Task: estimate the RPBE on r2SCAN geometries result for Mg diffusing by the vacancy mechanism in hafnium carbide (Fm$\bar{3}$m, cubic) (substitutional on the Hf site, paired with V_Hf) (remark: the same calculation in r2SCAN missed its lab check; a lower path may be missing).
Answer: activation energy of diffusion at a fixed vacancy concentration 3.28 eV

Q: What does ωB97M-V/SMD//B3LYP-D4 give for the NH$_3$-assisted Si(NH$_2$)(OH)$_2$-NHSiH$_3$ + H2O reaction (aqueous Si–N cleavage, silicon nitride cluster model) (plus 3 explicit H2O, etchant conc. 1 M, proceeding associatively) (remark: this method missed its lab check; ωB97M-V's Si-N barriers are far below those from measured etch rates)?
A: The gas-phase electronic part of the Gibbs energy barrier at 25 °C is 9.5 kJ/mol, the continuum solvation part of the Gibbs energy barrier at 25 °C is -22.1 kJ/mol, the zero-point part of the Gibbs energy barrier at 25 °C is 10.6 kJ/mol, the thermal enthalpy part of the Gibbs energy barrier at 25 °C is 0.6 kJ/mol and the entropic (-TΔS) part of the Gibbs energy barrier at 25 °C is 50.9 kJ/mol.

Q: What does RPBE//r2SCAN+rVV10 give for the reaction Si-H* + Al(OiPr)3 → Si-Al(OiPr)2* + iPrOH (ligand exchange on a hydrogen-ended surface) on H-terminated Si(100)-(2×1) with one H per dimer atom (periodic cell with a 1.18 nm² cross section) (remark: not checked against measurements)?
A: The adsorption energy before reaction (negative if bound) is 0.52 eV, the reaction energy (from the separated reactants to the separated products) is 0.88 eV, the reaction energy (from the separated reactants to the adsorbed products, before desorption) is 0.65 eV and the desorption energy of the gaseous product is 0.23 eV.

Q: What does r2SCAN with half a core hole give for an O atom (of a hydroxyl; neighbours In at 2.24 Å (which has 6 O), In at 2.28 Å (5 O), In at 2.33 Å (6 O); H at 1.004 Å; 1.0 Å from the defect) at interstitial H (charge +1; as a hydroxyl; nearest metals In at 2.6 Å, In at 2.6 Å, In at 2.6 Å, In at 2.8 Å and In at 3.2 Å) in amorphous InGaO_x (In/Ga = 3/1) (broadened by 1 eV, energy scale aligned to the experimental peak of ZnO) (remark: not checked against measurements; a learned potential made the glass; includes a lasting rearrangement of the glass)?
A: The peak cross-section of the O K-edge absorption (1st of 3 peaks) is 0.69 Mb, the peak cross-section of the O K-edge absorption (2nd of 3 peaks) is 1.21 Mb and the peak cross-section of the O K-edge absorption (3rd of 3 peaks) is 1.29 Mb.

Task: estimate the DFT (PBEsol) result for Be diffusion along the Σ5 (310)[001] symmetric tilt grain boundary in fcc Rh (remark: the same calculation in r2SCAN missed its lab check).
Answer: energy of the substitutional Be above the most stable state of Be there 0.48 eV, energy of the pair of substitutional Be and a vacancy on Rh sites above the most stable state of Be there 1.87 eV and energy of the Be interstitial or interstitialcy above the most stable state of Be there 0.00 eV

Task: estimate the DD-RSH-CAM result for a Sr-for-In substitution in In$_3$AlAs$_4$ (P$\bar{4}$3m, cubic) (ordered alloy) (remark: a further charge may be stable; a lower state may be missing; this method missed its lab check).
Answer: highest stable charge 1 e and lowest stable charge -1 e

Task: estimate the RPBE on r2SCAN geometries result for Pd on Au's site in AuAl2 (Fm-3m) (rich limits set by the pure elements or spontaneous vacancies, ignoring other compounds) (remark: not checked against measurements).
Answer: solution energy (Au-rich, Pd from bulk Pd) -0.66 eV and solution energy (Al-rich, Pd from bulk Pd) -1.91 eV

Q: What does LAK on r2SCAN geometries give for a Zn atom (bonded to 4 O at 1.87 to 2.21 Å) in amorphous GaZnO_x (Ga/Zn = 1/1) (no defects, quench #7) (remark: such values missed their lab check; a learned potential made the glass)?
A: The quadrupole coupling C_Q of ⁶⁷Zn is 34.4 MHz.

Q: What does binary-encounter-Bethe (BEB) theory on G0W0 levels//ωB97X-D3(BJ) give for gaseous SiH3O (name: siloxy radical) (remark: not checked against measurements)?
A: The electron-impact ionization rate coefficient (Maxwellian electrons, kT = 2 eV) is 5.8e-17 m³/s, the electron-impact ionization rate coefficient (Maxwellian electrons, kT = 3 eV) is 6.9e-16 m³/s, the electron-impact ionization rate coefficient (Maxwellian electrons, kT = 5 eV) is 5.8e-15 m³/s and the electron-impact ionization rate coefficient (Maxwellian electrons, kT = 10 eV) is 3.5e-14 m³/s.

Task: estimate the r2SCAN ΔSCF result for a Be-for-B substitution paired with a C-for-B substitution in boron nitride (F$\bar{4}$3m, cubic) (charge 0, atom: Be with 4 N at 1.64 to 1.68 Å, part of the defect) (remark: such values missed their lab check, which had only other elements; functionals differ on Be's initial-state shifts).
Answer: initial-state part of the Be 1s shift (relative to Be on B's site at charge -1) 0.79 eV and final-state (screening) part of the Be 1s shift (relative to Be on B's site at charge -1) 0.01 eV

Q: What does rev-vdW-DF2//r2SCAN+rVV10 give for the ligand transfer F* + Al(C2H5)3 → C2H5* + AlF(C2H5)2, which hands C2H5 to a top Si atom (originally bonded to 3 O and 1 F) on F-covered amorphous SiO$_2$ (4.1 F atoms/nm²) (lateral cell area of 1.45 nm²) (remark: r2SCAN+rVV10 missed its lab check on barriers; a higher saddle may lie on the way; one patch of a glass that a learned potential made; the surface is metastable, as it has a lower form)?
A: The activation barrier (from the adsorbed state) is 0.86 eV, the transition-state energy (relative to the separated reactants) is 0.28 eV and the reverse barrier (from the adsorbed products) is 1.38 eV.

Q: What does ωB97X-D3(BJ) give for the gas-phase reaction of RhCl3 with CH3C(O)OH to form Rh(CH3C(O)O)Cl2 by proton transfer and HCl elimination (remark: a ground state's spin is unsure)?
A: The reaction entropy at 298 K and 1 bar is -15.9 J/(mol K) and the zero-point contribution to the reaction enthalpy is -12.5 kJ/mol.

Task: estimate the r2SCAN on HSE06 geometries result for a Fe-for-La substitution in A-type lanthanum oxide (charge +2, spin 7/2, about Cs symmetry, nucleus: O with 1 Fe at 1.91 Å and 3 La at 2.48 to 2.62 Å, 1.91 Å from the atom with the most spin, mean of 2 alike).
Answer: quadrupole coupling eQVzz/h of ¹⁷O -1.76 MHz and net spin on the atom (in its Voronoi cell) 0.218 electrons

Task: estimate the LAK on r2SCAN+rVV10 geometries result for 2H-MoTe2 (P63/mmc) with Ge on 2.08% of the Te sites (5.4×10²⁰ cm⁻³) (bulk layered crystal, periodic array of neutral dopants, at the undoped r2SCAN+rVV10 lattice, no spin-orbit coupling) (remark: not checked against measurements; one dopant per cell can't show mixed charge states).
Answer: number of free carriers per dopant in the host's bands 0.00

Q: What does HSE06 on r2SCAN geometries give for Ti substituting for Al at an undissociated basal screw dislocation in aluminum nitride (P6$_3$mc, hexagonal) (Burgers vector 1/3⟨11-20⟩, line along ⟨11-20⟩, core structure: shuffle set, in the middle of a six-membered ring, one defect per 12.4 Å of line) (remark: the same calculation in r2SCAN missed its lab check in Si)?
A: The binding energy to the dislocation (positive if they attract, charge +1) is 0.65 eV, the binding energy to the dislocation (positive if they attract, charge 0) is 1.32 eV and the binding energy to the dislocation (positive if they attract, charge -1) is 1.88 eV.

Task: estimate the HSE06 hybrid DFT result for a Mo-for-Ge substitution in rutile germanium dioxide (charge +1, spin 1/2, about D2h symmetry, nucleus: Ge with 6 O at 1.85 to 1.92 Å, 2.94 Å from the atom with the most spin, mean of 2 alike) (remark: the isotropic part lacks core polarization).
Answer: principal ⁷³Ge hyperfine value (smallest in size) -43.8 MHz, principal ⁷³Ge hyperfine value (middle in size) -44.1 MHz and principal ⁷³Ge hyperfine value (largest in size) -46.7 MHz

Q: What does r2SCAN meta-GGA give for a C dangling bond (backed by three C) near the interface of SiO2 on diamond(111) (0.9 Å into the diamond from interface 2, Fermi level at the VBM of diamond, against H2 molecules) (remark: one site in one model; not checked against measurements)?
A: The formation energy from the H-passivated site (charge +1) is 2.51 eV, the formation energy from the H-passivated site (charge 0) is 2.12 eV and the formation energy from the H-passivated site (charge -1) is 4.78 eV.

Task: estimate the r2SCAN meta-GGA result for a Ga atom (bonded to 4 O; 3.38 Å from the defect) at an O vacancy holding one H (charge +1; as H on metal; the missing O was bonded to 1 In and 2 Ga; nearest metals Ga at 2.1 Å, In at 2.5 Å, Ga at 2.6 Å, Ga at 3.2 Å and Ga at 3.4 Å) in amorphous multicomponent oxide with In, Ga and Zn cations in a mole ratio of 1:4:1 (remark: such values missed their lab check; a learned potential made the glass).
Answer: quadrupole coupling C_Q of ⁷¹Ga 13.9 MHz and field-gradient asymmetry η 0.03

Q: What does r2SCAN on r2SCAN+rVV10 geometries give for a C atom (bonded to H, O and C, and to 2 W of the surface) of intact adsorbed butanal on bare W(110) surface (surface coverage 0.88 nm⁻²)?
A: The Bader charge of C (ground state) is -0.02 e, the Bader charge of C (with the core hole, counting its charge) is -0.75 e and the adsorbate's gain of Bader electrons with the core hole (which overstates the charge transfer) is 0.71.

Task: estimate the r2SCAN meta-GGA result for an O atom (bonded to 2 In and 2 Zn; 2.75 Å from the defect) at an O vacancy holding one H (charge -1; as H on metal; the missing O was bonded to 3 In and 1 Zn; nearest metals In at 1.6 Å, In at 2.0 Å, Zn at 2.3 Å, In at 2.7 Å and In at 3.6 Å) in amorphous InZnO_x (In/Zn = 1/3) (remark: such values missed their lab check; a learned potential made the glass; it may ionize in a larger cell; metals trap two of the electrons, and in HSE06 such forms are almost never as stable as charge +1).
Answer: quadrupole coupling C_Q of ¹⁷O -2.09 MHz and field-gradient asymmetry η 0.79

Q: What does HSE06 hybrid DFT give for a Pd-for-Ti substitution in tetragonal strontium titanate (M$_{tot}$ = 1 μ_B at q = -1, M$_{tot}$ = 2 μ_B at q = -2) (remark: depends on the cell's size; may include a distortion of the host itself; such energies were too low in their lab check)?
A: The vertical photoionization energy (electron release from charge -2) is 2.27 eV and the vertical emission energy if radiative (hole capture at charge -2) is 1.08 eV.

Q: What does r2SCAN+rVV10 give for an isolated Mn adatom on Cu(111) under 1.5% biaxial tensile strain (remark: not checked against measurements)?
A: The hopping diffusion barrier in the easiest direction is 0.030 eV.

Task: estimate the r2SCAN meta-GGA result for a Ga atom (bonded to 4 O; 3.43 Å from the defect) at interstitial H (charge +1; as a hydroxyl; nearest metals In at 2.4 Å, In at 2.6 Å, Ga at 3.0 Å, In at 3.1 Å and In at 3.3 Å) in amorphous multicomponent oxide with In, Ga and Zn cations in a mole ratio of 3:2:1 (remark: not checked against measurements; a learned potential made the glass; without the cell's charged background, about 0.2 eV higher per unit of positive charge; with the core hole its sign may differ).
Answer: initial-state Ga 1s binding-energy shift (relative to its element's mean in the defect-free film) 0.09 eV and initial-state Ga 1s binding-energy shift (relative to the same atom without the defect) -0.06 eV

Task: estimate the rev-vdW-DF2 result for the band of the N-C stretch of CH2 bonded to C and N (mixed with the N-C stretch of CH3 bonded to N; the higher in wavenumber of 2 such; 3 modes per cell) at the reacting site after the step Si-H* + Hf(NEtMe)4 → Si-Hf(NEtMe)3* + HNEtMe on Si0.5Ge0.5(100)-(2×1), with one H on each dimer atom (1.2 nm² cell) (remark: one random arrangement of the alloy; the product may have lower forms).
Answer: mean length of the stretching bonds 1.458 Å

Q: What does RPBE ΔSCF on r2SCAN+rVV10 geometries give for a surface Ti atom (bonded to 7 Si, and to O of the adsorbate; 0.1 Å below the adsorbate-free surface's top heavy atom) beside reacted W(CO)6 (split into C6O5W (on Si and Ti) and O (on Si and Ti)) on bare TiSi$_2$ (001) substrate (C54 phase) (surface coverage 0.64 nm⁻²) (remark: its lab check passed, but had no case like this; the thin slab distorts; the surface is metastable, as it has a lower form; other products may be lower)?
A: The core-level Ti 2p3/2 binding-energy shift (relative to the substrate's own line) is 0.45 eV.

Q: What does r2SCAN meta-GGA give for BeSe (F-43m) (in tension along [110], other stresses relaxed)?
A: The distance between the Be-Se neighbours that the load stretches most (at 27.5% tensile strain) is 2.571 Å and the distance between the Be-Se neighbours that the load stretches most (at 30% tensile strain) is 2.607 Å.

Task: estimate the LAK with a full core hole on r2SCAN geometries result for an O atom (neighbours Ga at 1.83 Å (which has 4 O), Zn at 1.91 Å (4 O), In at 2.08 Å (5 O)) in amorphous multicomponent oxide with In, Ga and Zn cations in a mole ratio of 2:1:3 (non-defective cell, melt-quench realization 3, spectrum broadened by 1 eV, photon energies calibrated using the experimental ZnO peak) (remark: not checked against measurements; a learned potential made the glass).
Answer: peak cross-section of the O K-edge absorption (1st of 3 peaks) 1.14 Mb, peak cross-section of the O K-edge absorption (2nd of 3 peaks) 0.83 Mb and peak cross-section of the O K-edge absorption (3rd of 3 peaks) 0.42 Mb

Q: What does r2SCAN+rVV10 give for Si_S defect in a free-standing GaS monolayer (remark: a lower bound, as the guest's own compounds aren't counted; not checked against measurements)?
A: The formation energy when neutral (Ga-rich, with Si from diamond-structure Si) is 2.13 eV and the formation energy when neutral (S-rich, with Si from diamond-structure Si) is 3.59 eV.

Task: estimate the RPBE on r2SCAN geometries result for Si in an interstitial position in divanadium nitride (P$\bar{3}$1m, trigonal) (remark: not checked against measurements).
Answer: solution energy (against bulk Si) 3.93 eV

Q: What does HSE06 on r2SCAN geometries give for a Zn atom (with a share of the trapped electrons; neighbours O at 2.01, 2.02 and 2.03 Å; nearest metal Zn at 2.59 Å; 4.01 Å from the defect) at interstitial H (charge -1; as a hydroxyl; nearest metals Zn at 2.3 Å, Zn at 2.5 Å, Zn at 2.5 Å, Zn at 2.6 Å and Ga at 2.9 Å) in amorphous multicomponent oxide with In, Ga and Zn cations in a mole ratio of 1:1:4 (remark: such values missed their lab check; a learned potential made the glass; it may ionize in a larger cell; metals trap two of the electrons, and in HSE06 such forms are almost never as stable as charge +1; includes a lasting rearrangement of the glass; the sign means little, as η is near 1)?
A: The quadrupole coupling C_Q of ⁶⁷Zn is -13.5 MHz and the field-gradient asymmetry η is 0.93.

Task: estimate the LAK on r2SCAN geometries result for a Zn atom (bonded to 4 O at 1.94 to 2.05 Å) (the higher in coupling of 2 such) in amorphous multicomponent oxide with In, Ga and Zn cations in a mole ratio of 2:1:2 (no defects, quench #5) (remark: such values missed their lab check; a learned potential made the glass).
Answer: quadrupole coupling C_Q of ⁶⁷Zn 25.5 MHz

Task: estimate the LC-ωPBE-D3(BJ)/SMD//B3LYP-D4 result for the breaking of the Ga-O bond in a cluster model of Ga$_2$O$_3$, GaCl$_2$(H$_2$O)-OGa(OH)$_2$(H$_2$O), on reaction with F⁻ in the aqueous phase (plus 3 explicit H2O, etchant conc. 1 M, route beginning with attachment of the incoming group to the metal) (remark: this method missed its lab check; includes the metal's uptake of water; the metal may hold too few waters; forms with a further bridge, which can be much lower, were left out).
Answer: Gibbs energy of the reactant complex relative to the separated reactants (25 °C) 3.6 kJ/mol, Gibbs energy of the first transition state relative to the separated reactants (Ga-F forms, 25 °C) 22.7 kJ/mol, Gibbs energy of the intermediate relative to the separated reactants (with the bond whole and a new group other than water on the metal, 25 °C) -9.5 kJ/mol, Gibbs energy of the second transition state relative to the separated reactants (Ga-O breaks, 25 °C) 21.0 kJ/mol and Gibbs energy of the product complex relative to the separated reactants (25 °C) 1.7 kJ/mol